Simulation summary

C2GeSn (space group R3m) / PET-OMat-S (machine-learned potential) / formation energy from the elements 0.68 eV atom⁻¹